compound & space group & system & method & result \\
\hline
Sr3Sc4O9 & R3 & - & r²SCAN & net magnetic moment 0.00 μB per atom \\
InHfS$_2$ (indium hafnium sulfide) & No. 160 & - & r²SCAN & calculated band gap 0.00 eV \\
Rb$_4$CaY$_2$HfO$_8$ & No. 64 & - & r2SCAN+rVV10 & density 5.53 g/cm³; energy above competing phases 10 meV/atom; cohesive energy 5.67 eV/atom \\
TlGeCl$_3$ & No. 11 & - & HSE06 with spin-orbit coupling where it matters, at 300 K & density-of-states mass of the holes in HSE06 3.77 mₑ \\
fluorite-type CoSi2 & Fm-3m & dilute As solute & GGA-PBEsol & heat of solution of As 0.49 eV; heat of solution of As at saturation 0.58 eV; change of volume by one atom of As 2.7 Å³; excess of the heat at saturation over that from the element 0.08 eV \\
CaTiN2 & Cmc21 & - & r²SCAN & shear modulus 56 GPa; Young's modulus 145 GPa \\
Y6RuO12 & R-3 & - & r²SCAN & formation energy -3.28 eV per atom \\
CuNi$_2$O$_4$ (copper nickel oxide) & No. 227 & (100) surface & RPBE & adsorption energy of Cl by RPBE -0.19 eV \\
Fe3Cd2B & P4132 & (210) surface & r²SCAN & work function 4.05 eV \\
AlVO$_3$ (aluminum vanadium oxide) & No. 161 & - & HSE & calculated band gap 2.94 eV \\
In$_{29}$Ir$_3$O$_{48}$ (indium iridium oxide) & No. 148 & - & HSE & calculated band gap 1.14 eV \\
Zr$_2$RuSb$_2$ (zirconium ruthenium antimonide) & No. 224 & - & a learned potential, on slabs that it relaxed and DFT didn't & mean surface energy of the equilibrium shape, from slabs that a learned potential relaxed and DFT didn't 1.23 J/m²; share of the equilibrium shape on its main form of face, from slabs that a learned potential relaxed and DFT didn't 72 %; flatness of the equilibrium shape, from slabs that a learned potential relaxed and DFT didn't 1; elongation of the equilibrium shape, from slabs that a learned potential relaxed and DFT didn't 1; sphericity of the equilibrium shape, from slabs that a learned potential relaxed and DFT didn't 0.97 \\